DFT results

According to GGA-PBEsol, Ga2PN [P4/mmm] (-1.2% biaxial strain in the (001) plane) has a lowest optical phonon at the zone centre (negative if imaginary) of -230.2 cm⁻¹.
At the rVV10 level, In₂Te₅ [No. 12] (+2.25% uniaxial strain along [010]) shows a lowest optical phonon at the zone centre (negative if imaginary) of 31.85 cm⁻¹.
According to HSE06+D3, HgB₂C₈N₈ [No. 164] (-1.5% biaxial strain in the (0001) plane) has a lowest optical phonon at the zone centre (negative if imaginary) of 21.56 cm⁻¹.
According to SevenNet-l3i5 (machine-learned potential), SrZnO2 [R-3m] has a lowest optical phonon at the zone centre (negative if imaginary) of 112.8 cm⁻¹.
According to PET-OMat-S (machine-learned potential), TaNbCo₃Cu [No. 160] (-1.5% biaxial strain in the (0001) plane) has a lowest optical phonon at the zone centre (negative if imaginary) of 29.38 cm⁻¹.
At the HSE06 level, TaWRu₃ [No. 63] shows a lowest optical phonon at the zone centre (negative if imaginary) of 56.59 cm⁻¹.
At the r²SCAN level, Li₂ClBr [No. 115] (at 0.5 GPa) shows a lowest optical phonon at the zone centre (negative if imaginary) of 88.37 cm⁻¹, a mean electronic relative permittivity of 2.558, a long-wavelength refractive index (mean over directions) of 1.599 and a birefringence (extraordinary less ordinary index) of -0.001.
At the GGA-PBEsol level, Li₃SbS₄ [No. 215] shows a lowest optical phonon at the zone centre (negative if imaginary) of 113.8 cm⁻¹.
According to GFN1-xTB (tight binding), Ag2PbBr4 [C2/m] (+1.5% biaxial strain in the (010) plane) (remark: doubtful: it relaxed to a cell whose proportions differ from the given one's by over 8%) has a lowest optical phonon at the zone centre (negative if imaginary) of 30.59 cm⁻¹.
According to r²SCAN, CSi3 [R3m] has a lowest optical phonon at the zone centre (negative if imaginary) of 101.3 cm⁻¹.
According to MACE-MPA-0+D3(BJ) (machine-learned potential), RbNaPtH2 [R3m] has a lowest optical phonon at the zone centre (negative if imaginary) of 43.26 cm⁻¹.
According to r²SCAN, Pd₂Ag₂Zn [No. 139] has a lowest optical phonon at the zone centre (negative if imaginary) of 84.73 cm⁻¹.
According to PBEsol0+SOC, cooperite (PtS) has a lowest optical phonon at the zone centre (negative if imaginary) of 115.7 cm⁻¹.
At the HSEsol level, L12 TiAl₃ [No. 221] (+1.5% shear strain between [110] and [001]) shows a lowest optical phonon at the zone centre (negative if imaginary) of 273.2 cm⁻¹.
At the GGA-PBEsol level, Ag₂GeS₃ [No. 9] (+1% biaxial strain in the (010) plane, other dimensions held) shows a lowest optical phonon at the zone centre (negative if imaginary) of 26.97 cm⁻¹.
According to r²SCAN, WPtCd [No. 129] has a lowest optical phonon at the zone centre (negative if imaginary) of 25.27 cm⁻¹.
According to rVV10, CuSnSeS₂ [No. 12] has a lowest optical phonon at the zone centre (negative if imaginary) of 36.90 cm⁻¹.
At the Tersoff (force field) level, Si₇C [No. 38] (+2.25% shear strain between [100] and [001]) shows a lowest optical phonon at the zone centre (negative if imaginary) of 180.7 cm⁻¹.
According to SevenNet-l3i5 (machine-learned potential), 15R-SiC [R3m] (+0.8% uniaxial strain along [11-20]) has a lowest optical phonon at the zone centre (negative if imaginary) of 141.0 cm⁻¹.
At the GGA-PBEsol level, Mo₂Si₂C [No. 194] shows a lowest optical phonon at the zone centre (negative if imaginary) of 49.86 cm⁻¹, a resistivity from phonons at 300 K (in the basal plane) of 26.78 μΩ cm, a resistivity from phonons at 300 K (along c) of 54.93 μΩ cm, an electron-phonon coupling constant λ of 0.806 and an electrons' mean free path at 300 K of 3.466 nm.
At the GAM level, TiTaCu [No. 129] (at 9 GPa) shows a lowest optical phonon at the zone centre (negative if imaginary) of 114.7 cm⁻¹.
At the r2SCAN+D3(BJ) level, TiPtS₂Se₂ [No. 156] (-1% uniaxial strain along [1-100]) shows a lowest optical phonon at the zone centre (negative if imaginary) of 29.91 cm⁻¹.
At the GGA-PBEsol level, MgMnCo₄Au₂N₂ [No. 139] shows a lowest optical phonon at the zone centre (negative if imaginary) of 67.29 cm⁻¹.
According to r²SCAN, InGaMgO₄ [No. 160] has a lowest optical phonon at the zone centre (negative if imaginary) of 101.3 cm⁻¹.